With r2SCAN+rVV10, we obtain for La$_{4}$AsP$_{2}$Te (P2/m) an electric field gradient V$_{zz}$ at As of 1.08 ×10²¹ V/m², an electric field gradient asymmetry η at the arsenic nucleus of 0.26, a modulus of the arsenic nuclear quadrupole coupling e²Qq/h of 8.11 MHz, a highest As NQR frequency of 4.10 MHz, an electric field gradient V$_{zz}$ at Te of -1.45 ×10²¹ V/m² and an electric field gradient asymmetry η at the tellurium nucleus of 0.03.
Calculations on Zr$_{6}$GeAs$_{3}$P$_{2}$ (C2/m) with r²SCAN yield an electric field gradient V$_{zz}$ at Ge of 1.34 ×10²¹ V/m², an electric field gradient asymmetry η at the germanium nucleus of 0.61, a modulus of the germanium nuclear quadrupole coupling e²Qq/h of 6.35 MHz, a highest Ge NQR frequency of 1.03 MHz, an electric field gradient V$_{zz}$ at P of 0.13 ×10²¹ V/m² and an electric field gradient asymmetry η at the phosphorus nucleus of 0.39.
With r²SCAN, we obtain for Ca$_{2}$LaPd$_{9}$ (R$\bar{3}$m) an electric field gradient V$_{zz}$ at Ca of 0.43 ×10²¹ V/m², an electric field gradient asymmetry η at the calcium nucleus of 0.00, a modulus of the calcium nuclear quadrupole coupling e²Qq/h of 0.426 MHz, a highest Ca NQR frequency of 0.091 MHz, an electric field gradient V$_{zz}$ at La of 11.5 ×10²¹ V/m² and an electric field gradient asymmetry η at the lanthanum nucleus of 0.00.
With r²SCAN, we obtain for TiPtAl (P6$_{3}$/mmc) an electric field gradient V$_{zz}$ at Ti of -4.04 ×10²¹ V/m², an electric field gradient asymmetry η at the titanium nucleus of 0.00, a modulus of the titanium nuclear quadrupole coupling e²Qq/h of 24.1 MHz, a highest Ti NQR frequency of 5.17 MHz, an electric field gradient V$_{zz}$ at Al of 3.06 ×10²¹ V/m² and an electric field gradient asymmetry η at the aluminum nucleus of 0.00.
Calculations on RbSeO$_{3}$F (Pnma) with r²SCAN yield an electric field gradient V$_{zz}$ at F of 20.6 ×10²¹ V/m² and an electric field gradient asymmetry η at the fluorine nucleus of 0.02.
With r²SCAN, we obtain for LiPaGeS$_{4}$ (Imma) an electric field gradient V$_{zz}$ at Li of 0.037 ×10²¹ V/m², an electric field gradient asymmetry η at the lithium nucleus of 0.95, a modulus of the lithium nuclear quadrupole coupling e²Qq/h of 0.036 MHz, a highest Li NQR frequency of 0.020 MHz, an electric field gradient V$_{zz}$ at Pa of -22.8 ×10²¹ V/m² and an electric field gradient asymmetry η at the protactinium nucleus of 0.99.
With r²SCAN, we obtain for W$_{6}$B$_{4}$C (Pbam) an electric field gradient V$_{zz}$ at C of 0.37 ×10²¹ V/m² and an electric field gradient asymmetry η at the carbon nucleus of 0.95.
With r2SCAN+U, we obtain for Rb2NiPdCl6 (Fm-3m) an electric field gradient V$_{zz}$ at Rb of 0.00 ×10²¹ V/m², an electric field gradient V$_{zz}$ at Ni of 0.00 ×10²¹ V/m², an electric field gradient V$_{zz}$ at Pd of 0.00 ×10²¹ V/m², an electric field gradient V$_{zz}$ at Cl of 19.1 ×10²¹ V/m², an electric field gradient asymmetry η at the chlorine nucleus of 0.00 and a modulus of the chlorine nuclear quadrupole coupling e²Qq/h of 37.8 MHz.
Calculations on CuSb (P63/mmc) with r²SCAN yield an electric field gradient V$_{zz}$ at Cu of -1.76 ×10²¹ V/m², an electric field gradient asymmetry η at the copper nucleus of 0.00, a modulus of the copper nuclear quadrupole coupling e²Qq/h of 9.35 MHz, a highest Cu NQR frequency of 4.67 MHz, an electric field gradient V$_{zz}$ at Sb of 7.66 ×10²¹ V/m² and an electric field gradient asymmetry η at the antimony nucleus of 0.00.
With r²SCAN, we obtain for MgNbB$_{4}$ (Immm) an electric field gradient V$_{zz}$ at Mg of 0.76 ×10²¹ V/m², an electric field gradient asymmetry η at the magnesium nucleus of 0.10, a modulus of the magnesium nuclear quadrupole coupling e²Qq/h of 3.64 MHz, a highest Mg NQR frequency of 1.09 MHz, an electric field gradient V$_{zz}$ at Nb of -3.34 ×10²¹ V/m² and an electric field gradient asymmetry η at the niobium nucleus of 0.21.
Calculations on ScV$_{5}$Ru$_{6}$ (Cmmm) with r²SCAN yield an electric field gradient V$_{zz}$ at Sc of 0.31 ×10²¹ V/m², an electric field gradient asymmetry η at the scandium nucleus of 0.87, a modulus of the scandium nuclear quadrupole coupling e²Qq/h of 1.66 MHz and a highest Sc NQR frequency of 0.327 MHz.
Calculations on S4N2 (P42nm) with r2SCAN+rVV10 yield an electric field gradient V$_{zz}$ at N of 5.58 ×10²¹ V/m², an electric field gradient asymmetry η at the nitrogen nucleus of 0.62, a modulus of the nitrogen nuclear quadrupole coupling e²Qq/h of 2.76 MHz and a highest N NQR frequency of 2.49 MHz.
With r2SCAN+rVV10, we obtain for C16H24Br2O8 (P-1) an electric field gradient V$_{zz}$ at Br of 77.2 ×10²¹ V/m², an electric field gradient asymmetry η at the bromine nucleus of 0.11, a modulus of the bromine nuclear quadrupole coupling e²Qq/h of 576 MHz and a highest Br NQR frequency of 289 MHz.
Calculations on La$_{2}$Pt$_{3}$Ge$_{4}$Si (P$\bar{4}$m2) with r²SCAN yield an electric field gradient V$_{zz}$ at La of -3.79 ×10²¹ V/m², an electric field gradient asymmetry η at the lanthanum nucleus of 0.59, a modulus of the lanthanum nuclear quadrupole coupling e²Qq/h of 18.9 MHz, a highest La NQR frequency of 3.90 MHz, an electric field gradient V$_{zz}$ at Si of -5.89 ×10²¹ V/m² and an electric field gradient asymmetry η at the silicon nucleus of 0.00.
Calculations on YLF (I4$_{1}$/a) with r²SCAN yield an electric field gradient V$_{zz}$ at F of -3.20 ×10²¹ V/m² and an electric field gradient asymmetry η at the fluorine nucleus of 0.39.
Calculations on Sc$_{3}$FeAl$_{3}$Sn$_{2}$ (P$\bar{6}$2m) with r²SCAN yield an electric field gradient V$_{zz}$ at Sc of -1.19 ×10²¹ V/m², an electric field gradient asymmetry η at the scandium nucleus of 0.61, a modulus of the scandium nuclear quadrupole coupling e²Qq/h of 6.35 MHz, a highest Sc NQR frequency of 1.31 MHz, an electric field gradient V$_{zz}$ at Fe of -0.56 ×10²¹ V/m² and an electric field gradient asymmetry η at the iron nucleus of 0.14.
With r2SCAN+rVV10, we obtain for RbY$_{2}$AgS$_{4}$ (Cmcm) an electric field gradient V$_{zz}$ at Rb of 1.31 ×10²¹ V/m², an electric field gradient asymmetry η at the rubidium nucleus of 0.66, a modulus of the rubidium nuclear quadrupole coupling e²Qq/h of 4.23 MHz, a highest Rb NQR frequency of 2.27 MHz, an electric field gradient V$_{zz}$ at Ag of -4.05 ×10²¹ V/m² and an electric field gradient asymmetry η at the silver nucleus of 0.62.
With r²SCAN, we obtain for Ca$_{4}$RhPd$_{3}$ (P4/mmm) an electric field gradient V$_{zz}$ at Ca of -0.38 ×10²¹ V/m², an electric field gradient asymmetry η at the calcium nucleus of 0.08, a modulus of the calcium nuclear quadrupole coupling e²Qq/h of 0.372 MHz and a highest Ca NQR frequency of 0.080 MHz.
With r²SCAN, we obtain for Ca$_{2}$Pt$_{3}$AuGa$_{4}$ (P$\bar{4}$m2) an electric field gradient V$_{zz}$ at Ca of 1.10 ×10²¹ V/m², an electric field gradient asymmetry η at the calcium nucleus of 0.26, a modulus of the calcium nuclear quadrupole coupling e²Qq/h of 1.08 MHz and a highest Ca NQR frequency of 0.230 MHz.
Calculations on Ni$_{3}$Al$_{2}$B$_{2}$ (Cmmm) with r²SCAN yield an electric field gradient V$_{zz}$ at Al of 0.24 ×10²¹ V/m², an electric field gradient asymmetry η at the aluminum nucleus of 0.89, a modulus of the aluminum nuclear quadrupole coupling e²Qq/h of 0.848 MHz, a highest Al NQR frequency of 0.228 MHz, an electric field gradient V$_{zz}$ at B of -0.92 ×10²¹ V/m² and an electric field gradient asymmetry η at the boron nucleus of 0.49.
With r²SCAN, we obtain for FePt2O6 (P-31m) an electric field gradient V$_{zz}$ at Fe of -1.18 ×10²¹ V/m², an electric field gradient asymmetry η at the iron nucleus of 0.00, an electric field gradient V$_{zz}$ at O of -13.4 ×10²¹ V/m², an electric field gradient asymmetry η at the oxygen nucleus of 0.09, a modulus of the oxygen nuclear quadrupole coupling e²Qq/h of 8.30 MHz and a highest O NQR frequency of 2.49 MHz.
Calculations on CaCoGe3 (Cmmm) with r²SCAN yield an electric field gradient V$_{zz}$ at Ca of 0.87 ×10²¹ V/m², an electric field gradient asymmetry η at the calcium nucleus of 0.44, a modulus of the calcium nuclear quadrupole coupling e²Qq/h of 0.858 MHz, a highest Ca NQR frequency of 0.180 MHz, an electric field gradient V$_{zz}$ at Co of -3.97 ×10²¹ V/m² and an electric field gradient asymmetry η at the cobalt nucleus of 0.56.
Calculations on G-phase Ta$_{6}$Co$_{16}$Ge$_{7}$ with r²SCAN yield an electric field gradient V$_{zz}$ at Ta of 5.88 ×10²¹ V/m², an electric field gradient asymmetry η at the tantalum nucleus of 0.00, a modulus of the tantalum nuclear quadrupole coupling e²Qq/h of 451 MHz and a highest Ta NQR frequency of 96.7 MHz.
Calculations on Ca$_{2}$Pt$_{3}$Al$_{9}$ (C2/c) with r²SCAN yield an electric field gradient V$_{zz}$ at Ca of 0.18 ×10²¹ V/m², an electric field gradient asymmetry η at the calcium nucleus of 0.71, a modulus of the calcium nuclear quadrupole coupling e²Qq/h of 0.174 MHz and a highest Ca NQR frequency of 0.035 MHz.